{"compound": "amorphous TiO2 with 4.1 OH per nm², carrying the product of O-H* + Ru(dmpd)2 → O-Ru(dmpd)* + Hdmpd", "system": "H2 adsorbed, 1.46 nm² cell", "method": "transition-state theory on rev-vdW-DF2//r2SCAN+rVV10", "remark": "not checked against measurements; one patch of a glass that a learned potential made; the precursor's own reaction is doubtful", "Arrhenius activation energy of molecular desorption (250 °C) [eV]": 0.26, "log10 of the rate constant of molecular desorption in s⁻¹ (150 °C)": 12.2, "log10 of the rate constant of molecular desorption in s⁻¹ (250 °C)": 12.8}
{"compound": "a-SiO2 with an OH site density of 4.1 sites/nm²", "system": "reaction C8H11O2Si* + H2O → C8H12O3Si + H* at a full inhibitor layer of trimethoxy(phenyl)silane (bound by SiPh(OMe)3 + H* → SiC8H11O2* + CH4O; 2.1 per nm²), 1.45 nm² cell", "method": "ωB97M-V//r2SCAN+rVV10", "remark": "r2SCAN+rVV10 missed its lab check on layers' densities and losses; one patch of a glass that a learned potential made; the slab has a lower form", "reaction energy (from the separated reactants to the adsorbed products) [eV]": -0.12, "reaction energy (from the separated reactants to the separated products) [eV]": 0.99, "desorption energy of the gaseous product [eV]": 1.11}
{"compound": "clean TiN(100)", "system": "MoO2Cl2 adsorbed on a full inhibitor layer of 1,2-ethanedithiol (bound by ethanedithiol → C2H5S2* + ½ H2; 3.4 per nm²), less one molecule per cell,, 1.78 nm² cell", "method": "transition-state theory on r2SCAN+rVV10", "remark": "not checked against measurements; the reference layer relaxed to a lower form; with estimated vibrations", "Arrhenius activation energy of molecular desorption (400 °C) [eV]": 3.29, "log10 of the prefactor of molecular desorption in s⁻¹ (400 °C)": 19.1, "log10 of the rate constant of molecular desorption in s⁻¹ (250 °C)": -12.7, "log10 of the rate constant of molecular desorption in s⁻¹ (400 °C)": -5.6, "log10 of the rate constant of molecular desorption in s⁻¹ (550 °C)": -1.1}
{"compound": "Ru(10-10) (clean surface)", "system": "full inhibitor layer of (dimethylamino)trimethylsilane (bound by SiMe3(NMe2) → SiC5H14N* + ½ H2), 0.92 nm² cell, 2.2 molecules per nm²", "method": "optB88-vdW//r2SCAN+rVV10", "remark": "r2SCAN+rVV10 missed its lab check on layers' densities and losses; its electronic state is in doubt", "mean reaction energy per molecule [eV]": -1.10}
{"compound": "amorphous WO3, OH coverage 4.1 nm⁻² (native WOx model)", "system": "reaction O-[C5H13O2Si]* + MoCl5 → O-MoCl4* + [C5H13O2Si]Cl at a full inhibitor layer of trimethoxy(propyl)silane (bound by Si(nPr)(OMe)3 + H* → SiC5H13O2* + CH4O; 2.0 per nm²), less one molecule per cell,, 1.46 nm² cell, gas at 10 Pa", "method": "transition-state theory on HSE06-D3(BJ)//r2SCAN+rVV10", "remark": "not checked against measurements; an unconfirmed saddle; one patch of a glass that a learned potential made; the separated products may be too high; with estimated vibrations", "log10 of the net rate per site in s⁻¹, ignoring competing reactions (250 °C)": -3.6, "log10 of the net rate per site in s⁻¹, ignoring competing reactions (400 °C)": -2.9, "log10 of the net rate per site in s⁻¹, ignoring competing reactions (550 °C)": -2.4}
{"compound": "Cu(110) (clean surface)", "system": "MoCl5 adsorbed on a full inhibitor layer of aniline (bound by aniline → C6H6N* + ½ H2; 3.7 per nm²), 1.08 nm² cell", "method": "rev-vdW-DF2//r2SCAN+rVV10", "remark": "not checked against measurements; it binds more strongly between the inhibitors; the adsorbed precursor is ionized, so this holds only at about one per cell", "molecular adsorption energy (negative if bound) [eV]": -1.17}
{"compound": "amorphous Al2O3 with 7.2 F per nm²", "system": "bis(ethylcyclopentadienyl)ruthenium adsorbed on a full inhibitor layer of aniline (bound by aniline → aniline*; 0.9 per nm²), 1.11 nm² cell", "method": "transition-state theory on rev-vdW-DF2//r2SCAN+rVV10", "remark": "not checked against measurements; one patch of a glass that a learned potential made; the slab has a lower form; with estimated vibrations", "Arrhenius activation energy of molecular desorption (250 °C) [eV]": 0.67, "log10 of the rate constant of molecular desorption in s⁻¹ (150 °C)": 10.2, "log10 of the rate constant of molecular desorption in s⁻¹ (250 °C)": 11.8, "log10 of the rate constant of molecular desorption in s⁻¹ (350 °C)": 12.8}
{"compound": "amorphous MoO3 with 4.1 OH/nm² (model of the native oxide on Mo)", "system": "reaction O-H* + Ru(EtCp)2 → O-Ru(EtCp)* + EtCpH (Ru(EtCp)2 = bis(ethylcyclopentadienyl)ruthenium) at a full inhibitor layer of aniline (bound by aniline + OH* → C6H6N* + H2O; 2.7 per nm²), less one molecule per cell,, 1.46 nm² cell, gas at 10 Pa", "method": "transition-state theory on HSE06-D3(BJ)//r2SCAN+rVV10", "remark": "not checked against measurements; an unconfirmed saddle; one patch of a glass that a learned potential made; with estimated vibrations", "Arrhenius activation energy of the reaction from the adsorbed state (250 °C) [eV]": 0.63, "log10 of the rate constant of the reaction from the adsorbed state in s⁻¹ (250 °C)": 6.9, "log10 of the reaction probability per collision (250 °C)": -13.8}
{"compound": "native-oxide model for ruthenium consisting of a disordered RuO2 layer on Ru(0001) with 3.8 OH per square nanometre", "system": "reaction Mo(NtBu)2(NMe2)2 → Mo(NtBu)2(NMe2)* + NMe2* (Mo(NtBu)2(NMe2)2 = bis(tert-butylimido)bis(dimethylamido)molybdenum), 1.57 nm² cell, gas at 10 Pa", "method": "transition-state theory on r2SCAN+rVV10", "remark": "this method missed its lab check on sticking probabilities; a structure isn't fully relaxed; includes a change of the surface's moments; one patch of a glass that a learned potential made; the product can fall back, so it assumes a further step that takes 1 s; with estimated vibrations", "log10 of the net rate per site in s⁻¹, ignoring competing reactions (150 °C)": -8.6, "log10 of the net rate per site in s⁻¹, ignoring competing reactions (250 °C)": -4.6, "log10 of the net rate per site in s⁻¹, ignoring competing reactions (350 °C)": -3.0, "log10 of the net rate per site in s⁻¹, ignoring competing reactions (450 °C)": -2.6}
{"compound": "bare Mo(110) versus α-cristobalite SiO2(101) with 4.9 OCH3 per nm²", "system": "initial uptake of MoCl5 with no inhibitor, precursor at 10 Pa", "method": "transition-state theory on r2SCAN+rVV10 (no better than guessing on published processes)", "remark": "this method missed its lab check on sticking probabilities; first steps on ideal surfaces, not a film's selectivity; the limits are for a further step that takes 1 s or no time; this approach missed its lab check on selectivity; uptake on Mo(110) may be too high; uptake on methoxylated cristobalite may be too low", "lower limit of log10 of the uptake rate on Mo(110) over that on methoxylated cristobalite (250 °C)": 11.1, "lower limit of log10 of the uptake rate on Mo(110) over that on methoxylated cristobalite (400 °C)": 10.0, "lower limit of log10 of the uptake rate on Mo(110) over that on methoxylated cristobalite (550 °C)": 9.2, "upper limit of log10 of the uptake rate on Mo(110) over that on methoxylated cristobalite (250 °C)": 29.3, "upper limit of log10 of the uptake rate on Mo(110) over that on methoxylated cristobalite (400 °C)": 27.1, "upper limit of log10 of the uptake rate on Mo(110) over that on methoxylated cristobalite (550 °C)": 25.6}
{"compound": "hydroxyl-covered wurtzite ZnO(0001) (bridging OH coverage 5.6 nm⁻²)", "system": "reaction HfCp(NMe2)3 → Hf(C5H5)(NMe2)2* + NMe2* (HfCp(NMe2)3 = (cyclopentadienyl)tris(dimethylamido)hafnium), 1.08 nm² cell", "method": "r2SCAN+rVV10", "remark": "this method missed its lab check on barriers; a lower, reacted state exists; includes a rearrangement of the surface; the adsorbed molecule has a nearly broken bond; the polar slab has an unscreened field; the saddle may be that of another motion", "activation barrier (from the adsorbed state) [eV]": 0.72}
{"compound": "model of the native oxide film on cobalt, wurtzite CoO(0001) with bridging OH at a surface density of 5.7 nm⁻²", "system": "full inhibitor layer of ethanol (bound by EtOH + OH* → C2H5O* + H2O), 1.40 nm² cell, 5.7 molecules per nm²", "method": "r2SCAN+rVV10", "diameter of the widest opening once the most weakly held molecule is removed [Å]": 1.7, "fraction of the surface covered by the molecules' van der Waals spheres": 0.92, "diameter of the widest opening [Å]": 1.2, "mean height of the molecules' top atoms above the surface [Å]": 2.9}
{"compound": "a-HfO2 with an OH site density of 6.7 sites/nm²", "system": "reaction O-H* + Si2H6 → O-SiH3* + SiH4, 1.19 nm² cell, gas at 10 Pa", "method": "transition-state theory on rev-vdW-DF2//r2SCAN+rVV10", "remark": "this method missed its lab check on sticking probabilities; one patch of a glass that a learned potential made; with estimated vibrations", "log10 of the rate constant of the reaction from the adsorbed state in s⁻¹ (250 °C)": 1.8}
{"compound": "clean CoSi2(111) surface with Si-Co-Si trilayer termination", "system": "reaction C5H14NSi* → CH3* + C4H11NSi* at a full inhibitor layer of (dimethylamino)trimethylsilane (bound by SiMe3(NMe2) → SiC5H14N* + H*; 2.7 per nm²), 1.10 nm² cell", "method": "r2SCAN+rVV10", "remark": "this method missed its lab check on layers' densities and losses", "activation barrier [eV]": 2.49}
{"compound": "bare W(110)", "system": "reaction MoCl5 → MoCl4* + Cl* at a full inhibitor layer of benzoic acid (bound by PhCOOH → C7H5O2* + ½ H2; 2.0 per nm²), 1.48 nm² cell", "method": "optB88-vdW//r2SCAN+rVV10", "remark": "not checked against measurements; the inhibitors move aside, over an unknown barrier", "reaction energy (from the separated reactants to the adsorbed products) [eV]": -1.50}
{"compound": "amorphous Ta2O5 with 4.7 OH per nm²", "system": "reaction Mo(MeCp)(CO)2(NO) → Mo(CO)2(NO)* + MeCp* (Mo(MeCp)(CO)2(NO) = dicarbonyl(methylcyclopentadienyl)(nitrosyl)molybdenum), 1.27 nm² cell", "method": "optB88-vdW//r2SCAN+rVV10", "remark": "r2SCAN+rVV10 missed its lab check on barriers; one patch of a glass that a learned potential made; the saddle may be that of another motion; the slab has a lower form", "activation barrier (from the adsorbed state) [eV]": 1.91, "transition-state energy (relative to the separated reactants) [eV]": 0.48}
{"compound": "clean c-TaN(100), distorted", "system": "reaction HfCpCl3 → C5H4Cl3Hf* + H* (by C-H scission, with the H going to the surface's N; HfCpCl3 = trichloro(cyclopentadienyl)hafnium), 1.54 nm² cell", "method": "r2SCAN+rVV10", "remark": "this method missed its lab check on barriers; a structure isn't fully relaxed; the ideal slab's distortion is peculiar to this cell", "transition-state energy (relative to the separated reactants) [eV]": -2.33}
{"compound": "Si(100)-(2×1) surface with two H per dimer (one on each atom) versus an amorphous SiO2 surface with 4.1 OH sites per nm²", "system": "initial uptake of SnCl4 with no inhibitor, precursor at 10 Pa", "method": "transition-state theory on r2SCAN+rVV10 (no better than guessing on published processes)", "remark": "this method missed its lab check on sticking probabilities; first steps on ideal surfaces, not a film's selectivity; one patch of a glass that a learned potential made; the slab has a lower form; this approach missed its lab check on selectivity; uptake on H-terminated Si is rough; uptake on SiO2 may be too low", "log10 of the uptake rate on H-terminated Si over that on SiO2 (250 °C)": -7.2, "log10 of the uptake rate on H-terminated Si over that on SiO2 (400 °C)": -5.3, "log10 of the uptake rate on H-terminated Si over that on SiO2 (550 °C)": -4.1}
{"compound": "rutile SnO2(110), hydroxylated (terminal OH: 4.7 nm⁻², bridging OH: 4.7 nm⁻²)", "system": "reaction O-H* + HfCp(NMe2)3 → O-Hf(NMe2)3* + CpH (with further changes of bonds; HfCp(NMe2)3 = (cyclopentadienyl)tris(dimethylamido)hafnium), 1.29 nm² cell, gas at 10 Pa", "method": "transition-state theory on r2SCAN+rVV10", "remark": "this method missed its lab check on sticking probabilities; a higher saddle may lie on the way; a lower path may exist; an electron probably moves on adsorption; sensitive to the slab's thickness; with estimated vibrations", "log10 of the prefactor of the reaction from the adsorbed state in s⁻¹ (250 °C)": 10.5, "log10 of the rate constant of the reaction from the adsorbed state in s⁻¹ (250 °C)": 0.7}
{"compound": "AlN(0001), with NH2 on three in four of the top Al atoms and NH3 on the rest, carrying the product of N-H* + RuCp2 → N-Ru(C5H5)* + CpH", "system": "reaction Ru(C5H5)* + H2 → RuH* + CpH, 1.00 nm² cell", "method": "rev-vdW-DF2//r2SCAN+rVV10", "remark": "not checked against measurements; a structure isn't fully relaxed; an approximate top, which may be no true saddle; the polar slab has an unscreened field; the reference surface relaxed to a lower form; the saddle covers only part of the step", "activation barrier (from the adsorbed state) [eV]": 1.66, "transition-state energy (relative to the separated reactants) [eV]": 1.58}
{"compound": "bare Mo(110)", "system": "reaction C4H7O* → C3H7* + CO* at a full inhibitor layer of butanoic acid (bound by nPrCOOH → C4H7O* + O* + ½ H2; 3.9 per nm²), 1.54 nm² cell", "method": "transition-state theory on r2SCAN+rVV10", "remark": "this method missed its lab check on layers' densities and losses; the products may lie far above their lowest places; with estimated vibrations", "log10 of the reverse rate constant in s⁻¹ (250 °C)": 12.2}
{"compound": "H-terminated Ge(100)-(2×1), one H per surface dimer atom", "system": "reaction Ge-H* + PH2(tBu) → Ge-PH(tBu)* + H2 (PH2(tBu) = (tert-butyl)phosphine), 1.28 nm² cell", "method": "ωB97M-V//r2SCAN+rVV10", "remark": "r2SCAN+rVV10 missed its lab check on barriers", "activation barrier (from the adsorbed state) [eV]": 2.44, "transition-state energy (relative to the separated reactants) [eV]": 1.99}
{"compound": "Co(0001), with a full layer of H in fcc hollows", "system": "reaction Ru(EtCp)2 → C14H17Ru* + H* (by C-H scission; Ru(EtCp)2 = bis(ethylcyclopentadienyl)ruthenium), 0.84 nm² cell", "method": "r2SCAN+rVV10", "remark": "crowded by its periodic images", "Bader charge of the reacting Co atom at the transition state [e]": 0.36, "Bader charge of the reacting C atom at the transition state [e]": -0.24, "Bader charge of the reacting H atom at the transition state [e]": -0.02}
{"compound": "a-InGaZnO4 with an OH site density of 6.9 sites/nm²", "system": "reaction Hf(MeCp)2Me(OMe) → Hf(MeCp)2(OMe)* + Me* (with one of the surface's OH pulled off it and onto the Hf in the product's settled form, so that the unit has no bond to the surface; Hf(MeCp)2Me(OMe) = methoxo(methyl)bis(methylcyclopentadienyl)hafnium), 1.16 nm² cell, gas at 10 Pa", "method": "transition-state theory on rev-vdW-DF2//r2SCAN+rVV10", "remark": "this method missed its lab check on sticking probabilities; a product has no bond to the surface, and might desorb; one patch of a glass that a learned potential made; the product can fall back, so it assumes a further step that takes 1 s; the slab has a lower form; with estimated vibrations", "log10 of the net rate per site in s⁻¹, ignoring competing reactions (150 °C)": 1.7, "log10 of the net rate per site in s⁻¹, ignoring competing reactions (250 °C)": 0.2, "log10 of the net rate per site in s⁻¹, ignoring competing reactions (350 °C)": -0.9, "log10 of the net rate per site in s⁻¹, ignoring competing reactions (450 °C)": -3.1}
{"compound": "bare Ir(111)", "system": "reaction Ru(EtCp)2 → Ru(EtCp)* + EtCp* (Ru(EtCp)2 = bis(ethylcyclopentadienyl)ruthenium), 1.02 nm² cell, gas at 10 Pa", "method": "transition-state theory on rev-vdW-DF2//r2SCAN+rVV10", "remark": "this method missed its lab check on sticking probabilities; a higher saddle may lie on the way; crowded by its periodic images; the adsorbed molecule has a nearly broken bond", "log10 of the net rate per site in s⁻¹, ignoring competing reactions (150 °C)": 4.1, "log10 of the net rate per site in s⁻¹, ignoring competing reactions (250 °C)": 4.0, "log10 of the net rate per site in s⁻¹, ignoring competing reactions (350 °C)": 3.7, "log10 of the net rate per site in s⁻¹, ignoring competing reactions (450 °C)": 3.4}
{"compound": "Rh(111) (clean surface)", "system": "(dimethylamino)trimethylsilane adsorbed, 0.99 nm² cell", "method": "transition-state theory on rev-vdW-DF2//r2SCAN+rVV10", "remark": "this method missed its lab check on desorption; its electronic state is in doubt; r2SCAN+rVV10's magnetism here may be an artefact", "Arrhenius activation energy of molecular desorption (250 °C) [eV]": 1.13, "log10 of the rate constant of molecular desorption in s⁻¹ (150 °C)": 5.4, "log10 of the rate constant of molecular desorption in s⁻¹ (250 °C)": 8.0, "log10 of the rate constant of molecular desorption in s⁻¹ (350 °C)": 9.7, "log10 of the rate constant of molecular desorption in s⁻¹ (450 °C)": 10.9}
{"compound": "Si-H/NH-terminated β-Si3N4(0001) (6.0 and 6.0 nm⁻², respectively)", "system": "reaction Si-H* + MoCl5 → Si-Cl* + MoHCl4, 1.50 nm² cell", "method": "HSE06-D3(BJ)//r2SCAN+rVV10", "remark": "r2SCAN+rVV10 missed its lab check on barriers; includes a rearrangement of the surface; the adsorbed molecule has a nearly broken bond", "activation barrier (from the adsorbed state) [eV]": 1.75}
{"compound": "OH-terminated hexagonal La2O3(0001) at a coverage of 10.0 OH nm⁻²", "system": "reaction O-H* + RuO4 → O-RuO3(OH)*, 1.20 nm² cell", "method": "HSE06-D3(BJ)//r2SCAN+rVV10", "remark": "not checked against measurements; the slab has a lower form; the surface has many forms, and lower ones may exist", "reaction energy (from the separated reactants to the adsorbed products, with the surface annealed) [eV]": -0.46}
{"compound": "hydroxylated (-111) surface of monoclinic ZrO2, with 4.5 bridging OH groups per nm²", "system": "HfCl4 adsorbed on a full inhibitor layer of acetic acid (bound by AcOH + OH* → C2H3O2* + H2O; 4.5 per nm²), less one molecule per cell,, 1.33 nm² cell", "method": "transition-state theory on r2SCAN+rVV10", "remark": "not checked against measurements; with estimated vibrations", "Arrhenius activation energy of molecular desorption (250 °C) [eV]": 2.18, "log10 of the prefactor of molecular desorption in s⁻¹ (250 °C)": 17.3, "log10 of the rate constant of molecular desorption in s⁻¹ (150 °C)": -8.7, "log10 of the rate constant of molecular desorption in s⁻¹ (250 °C)": -3.7, "log10 of the rate constant of molecular desorption in s⁻¹ (350 °C)": -0.4}